cubic La$_{4}$Si$_{3}$ in #220
functional: HSE06
formation enthalpy: -0.77 eV atom⁻¹

cubic V$_{7}$Rh in #229, Rh-site Au (Au$_\text{Rh}$), on 1 of 4 sublattice sites
functional: PBEsol
substitution energy: 1.13 eV